Computed values

When an unsupported (101) nanosheet comprising 5 cationic layers of t-HfO2 (P42/nmc) (planes indexed in a 3.6 × 3.6 × 5.2 Å lattice, strained by -3% along both in-plane axes, bare surfaces) is calculated with r2SCAN+rVV10 (remark: this method missed its lab check), the change from the bulk in the spacing between cation layers 1 and 2 (counted from the surface, mean of both faces) is -8.5 % and the change from the bulk in the spacing between cation layers 2 and 3 (counted from the surface, mean of both faces) is -6.4 %.

When a free-standing (010) film of 2 cation layers cut from antipolar orthorhombic (Pbca) Hf0.5Zr0.5O2 (indexed on a 10.0 × 5.2 × 5.1 Å cell, Hf and Zr in alternate planes, bare) is calculated with r2SCAN+rVV10 (remark: this method missed its lab check; the film left that phase as it relaxed, and what it became depends on the search), the change from the bulk in the spacing between cation layers 1 and 2 (counted from the face with the higher vacuum level) is -11.5 %.

When a free-standing ZrO2 slab (parent phase: non-polar orthorhombic Pbcn, orientation: (111), cation layers: 5) (reference cell for hkl: 5.0 × 5.6 × 5.2 Å, adsorbate loading per face: 4 H2O per 48 Å²) is calculated with r2SCAN+rVV10 (remark: not checked against measurements; the Pbcn crystal isn't quite a minimum), the change from the bulk in the spacing between cation layers 1 and 2 (counted from the surface, mean of both faces) is 0.7 % and the change from the bulk in the spacing between cation layers 2 and 3 (counted from the surface, mean of both faces) is 0.7 %.

When an unsupported slab model of β-Ga2O3(001) built from 6 cation layers of the C2/m crystal (planes indexed in a 12.2 × 3.0 × 5.8 Å lattice, (2×1) surface mesh, loading of 2 NH3/37 Å² on each face) is calculated with r2SCAN+rVV10 (remark: not checked against measurements; sensitive to the arrangement of H), the change from the bulk in the spacing between cation layers 1 and 2 (counted from the face with the higher vacuum level) is 0.0 %, the change from the bulk in the spacing between cation layers 2 and 3 (counted from the face with the higher vacuum level) is 0.0 %, the change from the bulk in the spacing between cation layers 3 and 4 (counted from the face with the higher vacuum level) is -0.1 %, the change from the bulk in the spacing between cation layers 4 and 5 (counted from the face with the higher vacuum level) is 0.0 % and the change from the bulk in the spacing between cation layers 5 and 6 (counted from the face with the higher vacuum level) is 0.0 %.